Simulation summary

AM05 gives a neutral Sb vacancy in LiMnSb (space group P4/nmm) (24-atom cell) (remark: doubtful) a net spin magnetization integrated over the cell of 0.251 μ_B and a maximum spin magnetic moment on a single atom of 4.081 μ_B.

DFT (PBEsol) gives a neutral native selenium interstitial in KCr5Se8 (space group C2/m) (simulation box of 28 atoms) a net spin magnetization integrated over the cell of 30 μ_B and a maximum spin magnetic moment on a single atom of 2.942 μ_B.